DFT results

Within PBEsol, TiNbGe (titanium niobium germanide) in I4/mmm (in the TiVGe lattice) is found to have a lowest optical phonon at the zone centre (negative if imaginary) of 124.4 cm⁻¹.
ordered Mg0.5Cd0.25Zn0.25Te in P-4m2 (+3% (110) biaxial strain) was studied in PET-OMAD-S (machine-learned potential), where its energy relative to the unstrained cell equals 6.961 meV/atom and its mean in-plane stress, positive in tension equals 1.122 GPa.
Within HISS+SOC, intermetallic CaAu2Al in P6_3/mmc is found to have a volume of 21.1 Å³ per atom.
Ag2TiCrS4 in P2/m was studied in PBEsol, where its formation energy equals -0.72 eV per atom.
Ag4Zn2Si2Se3S5 in P1 (+1.5% uniaxial strain along [100]) was studied in PBEsol, where its energy relative to the unstrained cell equals 1.319 meV/atom and its uniaxial stress, positive in tension equals 1.327 GPa.
α-cristobalite SiO2 (-1% (100) biaxial strain) was studied in PBEsol, where its energy relative to the unstrained cell equals 0.731 meV/atom and its mean in-plane stress, positive in tension equals -0.396 GPa.
AgCu2PS4 in Pmn2_1 (+0.8% (001) biaxial strain) was studied in PET-OMat-S (machine-learned potential), where its volume equals 19.0 Å³ per atom.
intermetallic RuCd2 in I4/mcm was studied in r2SCAN, where its calculated band gap equals 0.00 eV.
Sr2TiPbO6 in C2/m was studied in PBEsol, where its elastic Debye temperature equals 431.8 K.
Within r²SCAN+D4, SrCu2O2 in I41/amd is found to have a formation energy of -1.53 eV per atom.
Fe3MnB2 (iron manganese boride) in Fmm2 was studied in PBEsol+DMFT, where its largest lasting moment of a d shell in the paramagnet equals 1.531 μB, its largest instantaneous moment of a d shell equals 2.439 μB and its mass enhancement of the quasiparticles equals 2.535.
Within HSE06, LiAlS2 (lithium aluminum sulfide) in P-3m1 (remark: doubtful: it includes the strain energy of another functional's geometry) is found to have a formation energy of -1.34 eV per atom.
Within PBEsol+SOC, ordered Pb2PI0.5Br0.5 in P2/m (in the Ba4P2IBr lattice) is found to have a lowest optical phonon at the zone centre (negative if imaginary) of -65.18 cm⁻¹.
Within HSE06, MgSnO3 (magnesium tin oxide) in Pnma (remark: without LO-TO splitting) is found to have a highest zone-center phonon of 732 cm⁻¹.
Within r2SCAN, Ba4PoTe3 in Pm-3m (+1.6% (001) biaxial strain) (remark: without LO-TO splitting) is found to have a highest zone-center phonon of 99 cm⁻¹.
Na4Sn2Se3STe2 in P1 was studied in HSE06 (remark: doubtful), where its hole mass (harmonic mean over directions) equals 0.689 m_e.
AgZnSO4F in C2/c was studied in BEEF-vdW, where its volume equals 13.0 Å³ per atom.
intermetallic BaZn3Ga in I4mm was studied in AM05, where its density of states within about 0.4 eV of the Fermi level equals 0.568 states/eV per atom.
KLiTe (potassium lithium telluride) in P-6m2 was studied in PET-MAD-S 1.6+D3(BJ) (machine-learned potential), where its bulk modulus equals 20 GPa.
YPd5Sn in P4/mmm was studied in r²SCAN+rVV10, where its density of states within about 0.2 eV of the Fermi level equals 0.172 states/eV per atom.
CsRbCa2Bi2 in P4mm was studied in PBEsol (remark: without LO-TO splitting), where its highest zone-center phonon equals 184 cm⁻¹.
Within LDA, Na3Ag3Sb2 (sodium silver antimonide) in R-3m is found to have a formation energy of -0.24 eV per atom.
ZrOTe in P4/nmm was studied in r2SCAN, where its elastic constant C33 equals 26.41 GPa, its elastic constant C44 equals 11.46 GPa and its Poisson's ratio (Hill average) equals 0.226.
ordered RbLiMg0.5Zn0.5Se2 in C222 was studied in PBEsol+D3(BJ), where its formation energy equals -1.26 eV per atom.